Calculated properties

## AlTiS₃ in No. 70
r2SCAN+rVV10 results
mean atomic volume: 18.1 Å³ per atom

## AlNb₂N₃ in No. 194, (10-10) surface
DFT-r2SCAN results
surface energy γ: 2.46 J m-2

## AuIn₂Bi in No. 164
r2SCAN+rVV10 results
mass per unit volume: 10.14 g/cc
E_coh: 3.10 eV/atom
DOS at the Fermi level: 0.354 per eV per atom

## Y2Co3Ru in R-3m, (01-15) surface
DFT-r2SCAN results
surface energy γ: 1.73 J m-2

## Mg2Zn2SiN4 in I-42m
DFT-r2SCAN results
mass per unit volume: 4.30 g/cc
energy above the lowest-energy combination of other phases: 201 meV/atom
E_coh: 3.96 eV/atom

## β′-Gd₂Mo₃O₁₂
DFT-r2SCAN results
formation energy from the elements: -2.69 eV/atom

## CaCu₅O₆ in No. 131
r2SCAN+U results
G-modulus: 42 GPa
Young's modulus (Y): 115 GPa

## CsFeSiO₄ in No. 26
DFT-r2SCAN results
computed minimum direct band gap: 2.62 eV

## SrV2O5 in P212121
r2SCAN+U results
net magnetization: 0.25 μ_B/atom

## SrZr2NbN5 in P21/c
DFT-r2SCAN results
energy above the lowest-energy combination of other phases: -36 meV/atom
E_coh: 6.40 eV/atom

## Al₄GeC₂ in No. 166
DFT-r2SCAN results
formation energy from the elements: -0.04 eV/atom

## Y₂NiSnSe₆ in No. 11
r2SCAN+rVV10 results
formation energy from the elements: -1.22 eV/atom

## Pd₅Ag₂Si₃ in No. 2
DFT-r2SCAN results
energy above the lowest-energy combination of other phases: 34 meV/atom
DOS at the Fermi level: 0.18 per eV per atom

## Co₂Zr₂TaN₅ in No. 12
DFT-r2SCAN results
mass per unit volume: 8.24 g/cc
energy above the lowest-energy combination of other phases: 104 meV/atom
E_coh: 6.35 eV/atom

## PtF₂ in No. 14
DFT-r2SCAN results
mean atomic volume: 14.6 Å³ per atom

## alpha-GaGeTe
r2SCAN+rVV10 results
computed band-gap energy: 0.50 eV

## Na₂TeO₄ in No. 60
DFT-HSE06 results
computed band-gap energy: 3.94 eV

## Cu₂V₂O₇ in No. 2
r2SCAN+U results
mass per unit volume: 4.22 g/cc
energy above the lowest-energy combination of other phases: 6 meV/atom
experiment: Cu2V2O7 (β (ziesite), C2/c): density 3.86 g/cm³ (measured specific gravity, synthetic)

## B₂₁C₂ in No. 12
DFT-r2SCAN results
formation energy from the elements: -0.06 eV/atom

## La₆Cr₆O₁₇ in No. 5
r2SCAN+U results
computed band-gap energy: 2.03 eV

## PdIn₂SiSe₆ in No. 2
r2SCAN+rVV10 results
mean atomic volume: 26.0 Å³ per atom

## Fe₂VO₅ in No. 91
r2SCAN+U results
maximum local magnetic moment: 3.96 μB
magnetisation μ_0M: 0.00 T
energy change from FM to the most stable non-FM ordering: -70 meV per magnetic atom

## Te₁₀S₂O₁₁ in No. 31, non-spin-polarized
r2SCAN+rVV10 results
formation energy from the elements: -0.81 eV/atom

## AlVSeS₃ in No. 1
r2SCAN+rVV10 results
remark: the magnetic order is undecided
net magnetization: 0.03 μ_B/atom

## TaZn in Imma
DFT-r2SCAN results
formation energy from the elements: -0.13 eV/atom

## Tm2GeTe4 in Pc
r2SCAN+rVV10 results
remark: 4f moments left out
net magnetization: 0.00 μ_B/atom

## NaFe₂CrOF₈ in No. 62
r2SCAN+U results
B_0: 48 GPa

## Na₂Ti₅Se₈ in No. 8
DFT-r2SCAN results
mass per unit volume: 4.84 g/cc
energy above the lowest-energy combination of other phases: 68 meV/atom
E_coh: 4.37 eV/atom
DOS at the Fermi level: 0.33 per eV per atom

## CuPt₂ScO₆ in No. 2
DFT-r2SCAN results
remark: the magnetic order is undecided
maximum local magnetic moment: 0.67 μB
magnetisation μ_0M: 0.01 T
absolute DOS spin polarization at E_F: 5 %
energy change from FM to the most stable non-FM ordering: -1 meV per magnetic atom

## CaCdVO₃Te in No. 4
r2SCAN+rVV10 results
remark: the magnetic order is undecided
net magnetization: 0.14 μ_B/atom

## TiMo₆Mn in No. 166, j: 0.9, double counting: fixed, kelvin: 600
PBEsol+DMFT at 600 K with J = 0.9 eV and a fixed double counting results
magnetic-ion character at the poorer band edge in DMFT, set to 0 if gapless or if a wide band determines the gap: 0.00 %

## Zr₆NS₈O₃₃F₉ in No. 1
DFT-HSE06 results
computed minimum direct band gap: 2.92 eV
bandgap calculated with spin–orbit coupling (SOC): 2.92 eV